## In3Al3Sb2As4 in P3m1, no. 156, at 3 GPa
HSE06 results
ΔV/V: -4.446 %